Q: What does PBEsol give for Sc₂InGa₃N₆ in Pm, #6 (ε_biax = +1.5% in the (010) plane, all other strains zero)?
A: The energy relative to the unstrained cell is 7.040 meV/atom and the mean in-plane stress, positive in tension is 7.121 GPa.

Task: estimate the PET-OMat-S (machine-learned potential) result for Re₂MoO₉ in P4/mmm, #123.
Answer: lowest optical phonon at the zone centre (negative if imaginary) -61.22 cm⁻¹

Q: What does PBEsol give for LuRh₃B₂ in P6/mmm, #191?
A: The lowest optical phonon at the zone centre (negative if imaginary) is 70.02 cm⁻¹.

Task: estimate the r²SCAN result for NiAs-type PtBi in P63/mmc.
Answer: density of states within about 0.2 eV of the Fermi level 0.452 states/eV per atom and mean Fermi velocity 9.196 10⁵ m/s